DFT results

compound  space group  case  experimental value  functional  remark  result
ordered AuGa0.5Al0.5O2  Pmma, No. 51  -  -  DFT-PBEsol  doubtful: the gap is so narrow that the bands may be inverted  me* 0.46 m_0
V6Mo3MnCr2  Cmmm, No. 65  +2.4% strain applied along the [010] axis  -  DFT-HSE06  -  average DOS within approximately ±0.4 eV of the Fermi level 0.581 states/eV per atom
ordered HfSSe0.5Te0.5  P3m1, No. 156  -  -  rVV10  -  heat of formation -1.34 eV atom⁻¹
Ba2SiS2Se2  P21/m  -  -  PET-OMat-S (machine-learned potential)  -  isotropic shear modulus μ (Hill approximation) 13.69 GPa; E_Hill 35.06 GPa; Poisson's ratio from the Hill-averaged bulk and shear moduli 0.281; polycrystalline longitudinal elastic wave velocity vl 3.283 km/s; shear sound speed (polycrystalline) 1.813 km/s; Debye temperature from elastic constants 193.8 K
WV3S6Te2  P3m1, No. 156  -  -  DFT-HSE06  doubtful: it includes the strain energy of another functional's geometry  heat of formation -0.78 eV atom⁻¹
Ta2V2CN  Imm2  -  -  DFT-HSE06  -  theoretical bandgap 0.00 eV
AlZn3GaSe6  R3m  -  -  BEEF-vdW  without LO-TO splitting  ω_max(Γ) 326 cm-1
ordered Al0.75Ga0.25P0.5As0.5  Pmm2, No. 25  -  -  r2SCANh  -  theoretical smallest direct gap 2.246 eV
cotunnite hafnia  Pnma, No. 62  (001)-plane biaxial strain: +2.4%, cell clamped out of plane  unstrained HfO2 (phase not stated): electronic permittivity = 4 (refractive index squared), refractive index = 1.95 (infrared)  DFT-r2SCAN  -  softest optical mode frequency at q = 0 (negative if unstable) 75.61 cm-1; average high-frequency dielectric constant 5.326; n_avg (long-wavelength limit, mean over directions) 2.308
NaCaLuH6  P-6, No. 174  pressure: 5 GPa  -  DFT-r2SCAN  -  softest optical mode frequency at q = 0 (negative if unstable) 71.30 cm-1
CsRbSr2P2  P4mm  on the lattice of CsRbSr2As2  -  PBEsol+D3  -  theoretical smallest direct gap 1.088 eV
Pb3SnSeTe3  P4/mmm, No. 123  -  -  PET-OMAD-S (machine-learned potential)  -  heat of formation -0.38 eV atom⁻¹
La2AgIn3  P3m1, No. 156  -  -  DFT-PBEsol  doubtful  phonon-limited basal-plane resistivity at room temperature 34.23 micro-ohm cm; e-ph resistivity at room temperature (I ∥ c) 111.9 micro-ohm cm; electron-phonon coupling strength λ 0.086; electron mean free path (EMFP) at room temperature 20.63 nm
GaAl5N6  P3m1, No. 156  -3% strain applied along the [0001] axis  -  DFT-PBEsol  -  V/N 10.4 Å³/atom
TiO2  Pna21  -  TiO2 (phase not stated): band gap = 3.0 eV (298 K)  HISS  -  theoretical bandgap 5.87 eV
Au4Cu  I4/mmm, No. 139  -  -  DFT-r2SCAN  -  average DOS within approximately ±0.2 eV of the Fermi level 0.261 states/eV per atom
titanium arsenide  P63/mmc, No. 194  pressure: 7.5 GPa  -  DFT-PBEsol  -  V/N 15.9 Å³/atom
CsCP  R3m, No. 160  -  -  DFT-HSE06  -  V/N 42.4 Å³/atom
Na2GeBr2Cl2  Cmmm, No. 65  -  -  DFT-PBEsol  -  shear sound speed (polycrystalline) 1.742 km/s; Debye temperature from elastic constants 193.5 K
Ba4SbICl4  Cm, No. 8  +1% strain applied along the [010] axis  -  DFT-HSE06  -  theoretical smallest direct gap 2.363 eV
RuPtAl2  P4/mmm, No. 123  -  -  DFT-PBEsol  -  average DOS within approximately ±0.2 eV of the Fermi level 0.173 states/eV per atom; average Fermi velocity 7.471 10⁵ m/s; isotropic shear modulus μ (Hill approximation) 112.8 GPa; E_Hill 288.5 GPa; Drude ħω_p (rms average over x, y and z) 4.831 eV; ωp (basal plane) 4.714 eV
zinc-blende boron phosphide  -  -3.6% strain applied along the [001] axis  unstrained BP (zincblende, F-43m): band gap = 2.1 eV (300 K)  WC  -  theoretical bandgap 0.56 eV
ordered Ge0.625Si0.375  Cm, No. 8  (010) in-plane biaxial strain of -1%  -  DFT-HSE06  -  V/N 21.4 Å³/atom
NdIrSi3  I4mm, No. 107  in the NdCoSi3 lattice  -  DFT-r2SCAN  -  net spin moment 0.62 Bohr magnetons per atom